DFT results

formula & symmetry & system & method & remark & result \\
\hline
ZrTiSnSe$_{6}$ & Cm & isolated sheet, 2 layers & PBE+D3(BJ) & - & ⟨d$_{NN}$⟩ 2.608 angstrom; thickness between the outermost atoms 9.357 angstrom; mean spacing of neighbouring layers 6.024 angstrom \\
tetragonal BaCu$_{2}$S$_{2}$ (100) & - & 3.9 Å film & DFT-PBEsol & - & ⟨d$_{NN}$⟩ 2.351 angstrom; height difference between the highest and lowest nuclei in the film 4.283 angstrom; shortest nearest-neighbor distance 2.195 angstrom \\
S-phase MgCuAl$_{2}$ (010) & - & 13.8 Å film & DFT-PBEsol & - & ⟨d$_{NN}$⟩ 2.526 angstrom; height difference between the highest and lowest nuclei in the film 12.48 angstrom; shortest nearest-neighbor distance 2.470 angstrom \\
NbTe$_{4}$ (110) & P4/mcc & 18.7 Å film & DFT-PBE & - & ⟨d$_{NN}$⟩ 2.873 angstrom; height difference between the highest and lowest nuclei in the film 18.13 angstrom; shortest nearest-neighbor distance 2.765 angstrom \\
CoNi3Si4 & P21/m & (001) surface, 7.7 Å film & DFT-PBE & - & ⟨d$_{NN}$⟩ 2.285 angstrom; height difference between the highest and lowest nuclei in the film 6.720 angstrom; shortest nearest-neighbor distance 2.259 angstrom \\
Ge2SeS & Pmc21 & sheet, 3 layers & rev-vdW-DF2 & - & ⟨d$_{NN}$⟩ 2.485 angstrom; thickness between the outermost atoms 13.40 angstrom; mean spacing of neighbouring layers 5.387 angstrom \\
PtZnO$_{2}$ & P4/nmm & isolated sheet, 1 layer & rev-vdW-DF2 & - & ⟨d$_{NN}$⟩ 2.057 angstrom; thickness between the outermost atoms 3.736 angstrom; cell parameter a 3.995 angstrom \\
Ta$_{2}$MoCo (110) & Fm-3m & 4.5 Å film & DFT-PBE & - & ⟨d$_{NN}$⟩ 2.525 angstrom; height difference between the highest and lowest nuclei in the film 2.188 angstrom; shortest nearest-neighbor distance 2.501 angstrom \\
4H-SnSe2 & P63mc & sheet, 3 layers & PBE+D3(BJ) & - & ⟨d$_{NN}$⟩ 2.731 angstrom; thickness between the outermost atoms 15.27 angstrom; mean spacing of neighbouring layers 6.035 angstrom \\
ordered Ga$_{0.75}$Al$_{0.25}$As (11-20) & P3m1 & 8.0 Å film & DFT-PBEsol & - & ⟨d$_{NN}$⟩ 2.435 angstrom; height difference between the highest and lowest nuclei in the film 6.484 angstrom; shortest nearest-neighbor distance 2.412 angstrom \\
PdAu (11-20) & P-6m2 & 5.6 Å film & DFT-PBEsol & - & ⟨d$_{NN}$⟩ 2.684 angstrom; height difference between the highest and lowest nuclei in the film 4.046 angstrom; shortest nearest-neighbor distance 2.670 angstrom \\
MnFePdNi (110) & Pmm2 & 8.5 Å film & DFT-PBEsol & - & ⟨d$_{NN}$⟩ 2.446 angstrom; height difference between the highest and lowest nuclei in the film 6.773 angstrom; shortest nearest-neighbor distance 2.387 angstrom \\
WRuO$_{4}$ (010) & Cmmm & 6.8 Å film & DFT-PBEsol & - & ⟨d$_{NN}$⟩ 1.939 angstrom; height difference between the highest and lowest nuclei in the film 6.247 angstrom; shortest nearest-neighbor distance 1.930 angstrom \\
IrCu (11-20) & R-3m & 5.3 Å film & DFT (r2SCAN) & - & ⟨d$_{NN}$⟩ 2.497 angstrom; height difference between the highest and lowest nuclei in the film 3.996 angstrom; shortest nearest-neighbor distance 2.479 angstrom \\
InGa2AlAs4 & R3m & (11-20) surface, 4.1 Å film & DFT-PBE & - & ⟨d$_{NN}$⟩ 2.455 angstrom; height difference between the highest and lowest nuclei in the film 2.913 angstrom; shortest nearest-neighbor distance 2.418 angstrom \\
trigonal Te & P3$_{2}$21 & - & DFT-PBE & doubtful & ⟨d$_{NN}$⟩ 2.887 angstrom; shortest nearest-neighbor distance 2.887 angstrom \\
SiO$_{2}$ & - & (0001)-oriented film, about 7 Å thick, with S for the outermost O & DFT-PBE & - & ⟨d$_{NN}$⟩ 1.677 angstrom; thickness between the outermost atoms 8.150 angstrom; nearest-neighbour distance from a substitution site to the rest of the slab 1.941 angstrom \\
IrMoO5 & Amm2 & (010) surface, 3.9 Å film & DFT-PBE & - & ⟨d$_{NN}$⟩ 1.865 angstrom; height difference between the highest and lowest nuclei in the film 3.285 angstrom; shortest nearest-neighbor distance 1.791 angstrom \\
CoP & - & (100)-oriented film, about 8 Å thick, with B for the outermost P & DFT-PBEsol & - & ⟨d$_{NN}$⟩ 2.105 angstrom; thickness between the outermost atoms 5.545 angstrom; nearest-neighbour distance from a substitution site to the rest of the slab 2.023 angstrom \\
TiSnS$_{4}$ & - & (110)-oriented film, about 8 Å thick (on the ordered crystal's own axes), with Te for the outermost S & DFT-PBEsol & - & ⟨d$_{NN}$⟩ 2.422 angstrom; thickness between the outermost atoms 6.285 angstrom; nearest-neighbour distance from a substitution site to the rest of the slab 2.707 angstrom \\
LaOs$_{2}$Si$_{2}$ (100) & I4/mmm & 8.4 Å film & DFT (r2SCAN) & - & ⟨d$_{NN}$⟩ 2.523 angstrom; height difference between the highest and lowest nuclei in the film 6.625 angstrom; shortest nearest-neighbor distance 2.358 angstrom \\
TiNbO$_{4}$ (100) & Cmmm & 6.6 Å film & DFT-PBEsol & - & ⟨d$_{NN}$⟩ 1.896 angstrom; height difference between the highest and lowest nuclei in the film 6.227 angstrom; shortest nearest-neighbor distance 1.810 angstrom \\
Al$_{2}$In$_{2}$BP$_{5}$ (010) & Cm & 3.8 Å film & DFT (r2SCAN) & - & ⟨d$_{NN}$⟩ 2.170 angstrom; height difference between the highest and lowest nuclei in the film 3.075 angstrom; shortest nearest-neighbor distance 1.874 angstrom \\
ordered Ga$_{0.5}$Al$_{0.5}$As$_{0.75}$Sb$_{0.25}$ (11-20) & R3m & 6.1 Å film & DFT-PBEsol & - & ⟨d$_{NN}$⟩ 2.472 angstrom; height difference between the highest and lowest nuclei in the film 4.942 angstrom; shortest nearest-neighbor distance 2.430 angstrom \\